Task: estimate the r²SCAN+rVV10//rev-vdW-DF2 result for the reaction Ru(EtCp)(dmpd)* → Ru(cyclo[C(CHCH3)CHCHCHCH])(dmpd)* + H* on Ru(0001) precovered with 1.3 dmpd per nm² (1.59 nm² cell, dmpd: 2,4-dimethylpentadienyl) (remark: the same calculation in rev-vdW-DF2 missed its lab check on clean surfaces' barriers; any barrier to entering the layer is left out).
Answer: energy of the transition state relative to the gas-phase reactant -0.99 eV

Task: estimate the RPBE//rev-vdW-DF2 result for the reaction Rh(C2H4)2(Cp)* → Rh(C2H4)2* + (Cp)* on Rh(111) precovered with 12.7 H per nm² (slab area 1.57 × 10⁻¹⁴ cm² per cell) (remark: any barrier to entering the layer is left out; DFT didn't follow the whole path; the saddle is mainly another motion than the bond's breaking).
Answer: energy of the transition state relative to the gas-phase reactant 1.27 eV